Simulation summary

Compound  Space group  System  Method  Remark  Mean in-plane stress, positive in tension [GPa]
wurtzite GaN  -  +1.6% (11-20) biaxial strain  DFT (PBEsol)  doubtful  6.234
zinc blende ZnS  -  +1.6% biaxial strain in (001), no Poisson relaxation  DFT (PBEsol)  doubtful  2.385
F6 Na1 P1  Fm-3m, No. 225  +4.5% (001) biaxial strain  r2SCAN meta-GGA  -  2.314